PBEsol on rescaled r2SCAN geometries run on cubic OsAl [Pm-3m, No. 221], F trapped at a vacancy of Al, F coordinated by 2 Al, one Os displaced from its lattice site onto the Al sublattice, vacancy formation energy included, referenced to F2 gas and elemental Al (remark: not checked against measurements) finished: solution energy E_sol excluding zero-point energy = 1.14 eV, energy of solution corrected for zero-point vibrations using r2SCAN frequencies = 1.14 eV
HSE06 run on V_O–S complex near the a-Al2O3/a-InGaZn4O7 interface, 0.2 Å into the a-Al2O3 from interface 1 (remark: one site in one model; a nearby site is lower; a lower state of another sort isn't counted; a lower structure may be missing; not checked against measurements) finished: passivation reaction energy (negative if exothermic) exchanging atoms with orthorhombic S8 (Fermi level at mid-gap of amorphous InGaZn4O7) = 0.55 eV, H2S passivation energy with H2 as by-product, negative when exothermic, Fermi level mid-gap in amorphous InGaZn4O7 = 0.98 eV
rev-vdW-DF2//r2SCAN+rVV10 run on amorphous TiO2 with 4.1 OH per nm², MoO2Br2 adsorbed, 1.46 nm² cell (remark: not checked against measurements; one patch of a glass that a learned potential made) finished: molecular adsorption energy, E(surface + molecule) − E(surface) − E(molecule) = -1.00 eV
RPBE run on Ta lattice-matched in-plane to an Au(100) substrate (remark: the same calculation in r2SCAN+rVV10 missed its lab check on wetting) finished: ΔE per atom for adding monolayer 1 from unstrained bulk metal (< 0 for wetting) = 1.27 eV, Δγ for the first monolayer, bulk-metal reference = 2.31 J m⁻², mean adatom binding energy in the first ML, gas-phase atom reference (positive = bound) = 6.20 eV, energy change per atom on swapping the first monolayer with the substrate's outermost layer = -1.43 eV
HSE06 on r2SCAN geometries run on amorphous In2O3, O atom (bonded to 3 In at 2.02 to 2.09 Å), defect-free, quenched sample 3 (remark: such values missed their lab check; a learned potential made the glass) finished: nuclear quadrupole coupling constant C_Q of ¹⁷O = 5.47 MHz
HISS run on V_O-2H complex in a-InGaZnO with In:Ga:Zn = 2:1:3, average over sites (remark: a learned potential made the glass; not checked against measurements; a larger cell would probably lower r2SCAN's barrier at some sites) finished: lowest single-hop energy barrier to rearrangement of two cation-bound H into one cation-bound H and an OH group at net charge 0 = 1.31 eV
HSE06 + Boltzmann transport with a constant relaxation time run on tetragonal Ru4Al3B2 [P4/mmm, No. 123], geometry optimized at the r²SCAN level (remark: the same calculation in r2SCAN missed its lab check on Hall coefficients for a constant mean free path; the mean Hall coefficient's sign depends on the scattering that is assumed; so anisotropic that a polycrystal's value can lie far from the mean) finished: ordinary low-field Hall coefficient RH for B ∥ a at 295 K (negative for electrons) = 3.09 ×10⁻¹⁰ m³/C, low-field ordinary Hall coefficient RH at 295 K for B ∥ c = 5.25 ×10⁻¹⁰ m³/C, ordinary ⟨RH⟩ (295 K, B → 0, orientation average) = 3.81 ×10⁻¹⁰ m³/C
r2SCAN+rVV10//rev-vdW-DF2 run on N2H4* + Cl* → NH2NH* + HCl* step on the (111) surface of Ni (remark: the same calculation in rev-vdW-DF2 missed its lab check; probably too high; only an estimate, as no saddle converged) finished: activation barrier with respect to the separately adsorbed reactants = 1.44 eV
transition-state theory on rev-vdW-DF2//r2SCAN+rVV10 run on pristine Ru(0001), reaction Hf(MeCp)2Me(OMe) → C14H19HfO* + H* (by C-H scission; Hf(MeCp)2Me(OMe) = methoxo(methyl)bis(methylcyclopentadienyl)hafnium) at a full inhibitor layer of trimethoxy(propyl)silane (bound by Si(nPr)(OMe)3 → SiC6H15O3* + ½ H2; 1.9 per nm²), 1.57 nm² surface unit cell, gas-phase pressure of 10 Pa (remark: not checked against measurements; a product has no bond to the surface, and might desorb; with estimated vibrations) finished: decadic logarithm of the reverse reaction rate constant, k in s⁻¹, at 250 °C = 4.1
HISS run on α-aluminum(III) oxide [R-3c, No. 167], C interstitial defect, total magnetic moment 1 μB for q = +1 and 0 μB for q = 0, metastable configuration at q = +1 (remark: one charge is never the lowest (negative U); such values missed their lab check) finished: lattice relaxation energy in charge state +1, starting from the relaxed structure of charge state 0 = 1.56 eV, Huang–Rhys factor in charge state +1, starting from the geometry of charge state 0 = 19, effective phonon energy at charge +1, +1/0 configuration coordinate = 75 meV, lattice relaxation energy in charge state 0, starting from the relaxed structure of charge state +1 = 1.61 eV, Huang–Rhys factor in charge state 0, starting from the geometry of charge state +1 = 20, effective phonon energy at charge 0, +1/0 configuration coordinate = 75 meV
r²SCAN run on a-InGaZnO4 model prepared by cooling at 3 K/ps, O atom (bonded to 2 Ga and 1 Zn; 3.02 Å from the defect) at an O vacancy holding one H (charge -1; as H on metal; the missing O was bonded to 1 Ga and 3 Zn; nearest metals Zn at 2.0 Å, Ga at 2.0 Å, In at 2.1 Å, Zn at 2.8 Å and Ga at 2.9 Å) (remark: not checked against measurements; a learned potential made the glass; metals trap two of the electrons, and in HSE06 such forms are almost never as stable as charge +1; without the cell's charged background, about 0.2 eV higher per unit of positive charge; with the core hole its sign may differ) finished: initial-state chemical shift of the O 1s binding energy from its mean in the defect-free film = 0.52 eV, initial-state ΔBE(O 1s) vs. the same atom without the defect = 0.03 eV
rev-vdW-DF2 on r2SCAN+rVV10 geometries run on single Au atom on unsupported graphene with a six-carbon hole (one ring) functionalized with F, one per rim atom on all 6 rim atoms (remark: the same calculation in r2SCAN+rVV10 missed its lab check) finished: saddle-point energy for permeation relative to the free atom = 1.37 eV, transition-state energy for passing through the sheet, relative to an adatom on the pristine sheet = 1.74 eV